Simulation summary

1. amorphous InGaZnO4 (cooled at 3 K/ps), In atom (neighbours O at 2.02, 2.08, 2.29 and 2.53 Å; nearest metal Zn at 3.23 Å; 2.04 Å from the defect) with the most spin in its sphere at an O vacancy (charge +1; the missing O was bonded to 2 In and 1 Zn; nearest metals In at 2.0 Å, In at 2.1 Å, Zn at 2.1 Å, Ga at 2.9 Å and Zn at 3.4 Å): LAK on r2SCAN geometries (remark: a learned potential made the glass; this form is never the stable one in HSE06) s-projected atomic spin population (PAW sphere) 0.115 electrons, p-orbital spin population in the atom's PAW sphere 0.067 electrons, d contribution to the atomic spin moment inside the PAW sphere -0.001 electrons
2. amorphous phase of In-Ga-Zn-O with 2:1:1 cation stoichiometry, In atom (neighbours O at 2.10, 2.18, 2.18, 2.20, 2.29 and 2.39 Å; nearest metal In at 3.20 Å; 5.14 Å from the defect) at an O vacancy (charge +1; the missing O was bonded to 3 In and 1 Zn; nearest metals In at 1.9 Å, Zn at 2.2 Å, In at 2.3 Å, In at 2.4 Å and Ga at 3.3 Å): HSE06 on r2SCAN geometries (remark: a learned potential made the glass; this form is never the stable one in HSE06) s-projected atomic spin population (PAW sphere) 0.002 electrons, p-orbital spin population in the atom's PAW sphere 0.000 electrons, d contribution to the atomic spin moment inside the PAW sphere 0.000 electrons
3. amorphous phase of In-Ga-Zn-O with 3:1:1 cation stoichiometry, In atom (neighbours O at 2.07, 2.07, 2.16, 2.19 and 2.37 Å; nearest metal In at 3.31 Å; 2.62 Å from the defect) at an O vacancy (charge +1; the missing O was bonded to 4 In; nearest metals In at 2.1 Å, In at 2.2 Å, In at 2.6 Å, In at 2.6 Å and In at 3.7 Å): r²SCAN (remark: a learned potential made the glass; it may ionize in a larger cell; this form is never the stable one in HSE06) s-projected atomic spin population (PAW sphere) 0.005 electrons, p-orbital spin population in the atom's PAW sphere 0.001 electrons, d contribution to the atomic spin moment inside the PAW sphere 0.001 electrons
4. amorphous In-Zn-O with In:Zn = 2:1, O atom (neighbours In at 2.07 Å (which has 5 O), In at 2.07 Å (4 O), In at 2.25 Å (5 O); 2.17 Å from the defect) at an O vacancy holding one H (charge 0; as H on metal; the missing O was bonded to 4 In; nearest metals In at 2.0 Å, In at 2.2 Å, In at 2.2 Å, In at 2.7 Å and Zn at 3.6 Å): HSE06 on r2SCAN geometries (remark: a learned potential made the glass; it may ionize in a larger cell; this form is never the stable one in HSE06) s-projected atomic spin population (PAW sphere) 0.008 electrons, p-orbital spin population in the atom's PAW sphere 0.072 electrons
5. amorphous Ga-Zn-O with Ga:Zn = 5:1, Ga atom (neighbours O at 1.86, 1.87 and 1.87 Å; nearest metal Ga at 2.94 Å; 1.53 Å from the defect) with the most spin in its sphere at an O vacancy (charge +1; the missing O was bonded to 2 Ga and 1 Zn; nearest metals Ga at 1.5 Å, Zn at 2.3 Å, Ga at 2.4 Å, Ga at 3.0 Å and Zn at 3.5 Å): LAK on r2SCAN geometries (remark: a learned potential made the glass; this form is never the stable one in HSE06) s-projected atomic spin population (PAW sphere) 0.148 electrons, p-orbital spin population in the atom's PAW sphere 0.134 electrons, d contribution to the atomic spin moment inside the PAW sphere -0.001 electrons
6. amorphous phase of In-Ga-Zn-O with 1:3:6 cation stoichiometry, Ga atom (neighbours O at 1.80, 1.83, 1.84 and 1.90 Å; nearest metal Zn at 2.77 Å; 3.07 Å from the defect) at an O vacancy (charge +1; the missing O was bonded to 1 Ga and 3 Zn; nearest metals Zn at 2.1 Å, Zn at 2.2 Å, Zn at 2.5 Å, Ga at 2.5 Å and Ga at 3.1 Å): LAK on r2SCAN geometries (remark: a learned potential made the glass; this form is never the stable one in HSE06) s-projected atomic spin population (PAW sphere) 0.002 electrons, p-orbital spin population in the atom's PAW sphere 0.006 electrons, d contribution to the atomic spin moment inside the PAW sphere 0.003 electrons
7. Ga2O3 in the amorphous state, Ga atom (neighbours O at 1.87, 1.90, 1.97, 2.02 and 2.07 Å; nearest metal Ga at 2.96 Å; 4.14 Å from the defect) at an O vacancy (charge +1; the missing O was bonded to 3 Ga; nearest metals Ga at 1.7 Å, Ga at 2.0 Å, Ga at 2.3 Å, Ga at 3.1 Å and Ga at 3.2 Å): HSE06 on r2SCAN geometries (remark: a learned potential made the glass; this form is never the stable one in HSE06) s-projected atomic spin population (PAW sphere) 0.003 electrons, p-orbital spin population in the atom's PAW sphere 0.002 electrons, d contribution to the atomic spin moment inside the PAW sphere 0.000 electrons
8. amorphous phase of In-Ga-Zn-O with 1:3:2 cation stoichiometry, Ga atom (neighbours O at 1.84, 1.85, 1.86 and 1.92 Å; nearest metal Zn at 2.82 Å; 4.86 Å from the defect) at an O vacancy holding one H (charge 0; as H on metal; the missing O was bonded to 1 Ga and 3 Zn; nearest metals Zn at 1.4 Å, Ga at 1.8 Å, Ga at 3.2 Å, Zn at 3.4 Å and Ga at 3.6 Å): HSE06 on r2SCAN geometries (remark: a learned potential made the glass; this form is never the stable one in HSE06) s-projected atomic spin population (PAW sphere) 0.004 electrons, p-orbital spin population in the atom's PAW sphere 0.004 electrons, d contribution to the atomic spin moment inside the PAW sphere 0.001 electrons
9. amorphous phase of In-Ga-Zn-O with 5:1:6 cation stoichiometry, O atom (neighbours In at 2.23 Å (which has 6 O), In at 2.36 Å (6 O), Zn at 2.38 Å (5 O), In at 2.39 Å (4 O), In at 2.40 Å (6 O); 2.5 Å from the defect) at an O vacancy (charge +1; the missing O was bonded to 2 In and 2 Zn; nearest metals In at 1.7 Å, In at 2.1 Å, Zn at 2.4 Å, Zn at 2.7 Å and Zn at 2.9 Å): HSE06 on r2SCAN geometries (remark: a learned potential made the glass; it may ionize in a larger cell; this form is never the stable one in HSE06) s-projected atomic spin population (PAW sphere) 0.006 electrons, p-orbital spin population in the atom's PAW sphere 0.063 electrons
10. amorphous phase of In-Ga-Zn-O with 1:1:2 cation stoichiometry, In atom (neighbours O at 2.09, 2.11, 2.16, 2.20 and 2.21 Å; nearest metal In at 3.03 Å; 6.34 Å from the defect) at an O vacancy holding one H (charge 0; as H on metal; the missing O was bonded to 2 Ga and 1 Zn; nearest metals In at 1.9 Å, Zn at 2.2 Å, Ga at 2.7 Å, In at 3.0 Å and Ga at 3.1 Å): r²SCAN (remark: a learned potential made the glass; it may ionize in a larger cell; this form is never the stable one in HSE06) s-projected atomic spin population (PAW sphere) 0.002 electrons, p-orbital spin population in the atom's PAW sphere 0.000 electrons, d contribution to the atomic spin moment inside the PAW sphere 0.000 electrons
11. amorphous phase of In-Ga-Zn-O with 2:1:3 cation stoichiometry, In atom (neighbours O at 2.09, 2.20, 2.24, 2.27 and 2.31 Å; nearest metal Zn at 2.96 Å; 1.83 Å from the defect) at an O vacancy holding one H (charge 0; as H on metal; the missing O was bonded to 2 In, 1 Ga and 1 Zn; nearest metals In at 1.7 Å, In at 1.8 Å, Ga at 2.5 Å, Zn at 2.6 Å and Zn at 3.2 Å): r²SCAN (remark: a learned potential made the glass; this form is never the stable one in HSE06) s-projected atomic spin population (PAW sphere) 0.048 electrons, p-orbital spin population in the atom's PAW sphere 0.047 electrons, d contribution to the atomic spin moment inside the PAW sphere 0.017 electrons
12. amorphous In-Zn-O with In:Zn = 1:3, Zn atom (neighbours O at 1.94, 1.99, 2.01 and 2.09 Å; H at 2.18 Å; nearest metal Zn at 2.69 Å; 2.18 Å from the defect) at interstitial H (charge 0; as H on metal; nearest metals Zn at 1.9 Å, Zn at 2.2 Å, Zn at 2.7 Å, Zn at 2.7 Å and Zn at 2.9 Å): r²SCAN (remark: a learned potential made the glass; this form is never the stable one in HSE06) s-projected atomic spin population (PAW sphere) -0.006 electrons, p-orbital spin population in the atom's PAW sphere -0.005 electrons, d contribution to the atomic spin moment inside the PAW sphere 0.013 electrons
13. amorphous Ga-Zn-O with Ga:Zn = 1:5, Zn atom (neighbours O at 1.90, 1.95 and 2.00 Å; nearest metal Zn at 2.85 Å; 2.21 Å from the defect) at an O vacancy (charge +1; the missing O was bonded to 2 Ga and 1 Zn; nearest metals Ga at 1.6 Å, Ga at 1.9 Å, Zn at 2.2 Å, Zn at 3.0 Å and Zn at 3.4 Å): HSE06 on r2SCAN geometries (remark: a learned potential made the glass; the structure isn't a minimum in HSE06; this form is never the stable one in HSE06) s-projected atomic spin population (PAW sphere) 0.000 electrons, p-orbital spin population in the atom's PAW sphere 0.005 electrons, d contribution to the atomic spin moment inside the PAW sphere 0.006 electrons
14. amorphous In-Zn-O with In:Zn = 1:5, Zn atom (neighbours O at 1.96, 1.98, 2.01 and 2.12 Å; H at 1.76 Å; nearest metal Zn at 2.68 Å; 1.76 Å from the defect) at interstitial H (charge 0; as H on metal; nearest metals Zn at 1.7 Å, Zn at 1.8 Å, Zn at 2.9 Å, Zn at 3.2 Å and Zn at 3.2 Å): HSE06 on r2SCAN geometries (remark: a learned potential made the glass; this form is never the stable one in HSE06) s-projected atomic spin population (PAW sphere) -0.010 electrons, p-orbital spin population in the atom's PAW sphere 0.000 electrons, d contribution to the atomic spin moment inside the PAW sphere 0.063 electrons
15. amorphous phase of In-Ga-Zn-O with 1:4:1 cation stoichiometry, Ga atom (neighbours O at 1.91, 1.94, 1.94, 1.94 and 2.03 Å; nearest metal Ga at 2.87 Å; 2.43 Å from the defect) at an O vacancy (charge +1; the missing O was bonded to 2 Ga; nearest metals Ga at 1.9 Å, Ga at 2.4 Å, Zn at 2.7 Å, Ga at 2.9 Å and Zn at 3.0 Å): LAK on r2SCAN geometries (remark: a learned potential made the glass; this form is never the stable one in HSE06) s-projected atomic spin population (PAW sphere) 0.002 electrons, p-orbital spin population in the atom's PAW sphere 0.003 electrons, d contribution to the atomic spin moment inside the PAW sphere 0.004 electrons
16. amorphous In-Ga oxide (In:Ga = 1:5), Ga atom (neighbours O at 1.85, 1.85, 1.89 and 2.19 Å; H at 1.69 Å; nearest metal Ga at 2.96 Å; 1.69 Å from the defect) at an O vacancy holding one H (charge 0; as H on metal; the missing O was bonded to 3 Ga; nearest metals Ga at 1.9 Å, Ga at 1.9 Å, Ga at 2.0 Å, Ga at 3.1 Å and Ga at 3.6 Å): HSE06 on r2SCAN geometries (remark: a learned potential made the glass; this form is never the stable one in HSE06) s-projected atomic spin population (PAW sphere) 0.008 electrons, p-orbital spin population in the atom's PAW sphere 0.010 electrons, d contribution to the atomic spin moment inside the PAW sphere 0.004 electrons